DFT results

cubic magnesium monoxide (MgO) (Fm-3m), under (111)[11-2] shear, all other stress components relaxed by r²SCAN => Mg-O bond length (most elongated bond of this type) under a shear strain of 0% 2.098 angstrom, Mg-O bond length (most elongated bond of this type) under a shear strain of 1.4% 2.105 angstrom, Mg-O bond length (most elongated bond of this type) under a shear strain of 3.5% 2.118 angstrom, Mg-O bond length (most elongated bond of this type) under a shear strain of 7% 2.141 angstrom, Mg-O bond length (most elongated bond of this type) under a shear strain of 10.5% 2.166 angstrom, Mg-O bond length (most elongated bond of this type) under a shear strain of 14% 2.194 angstrom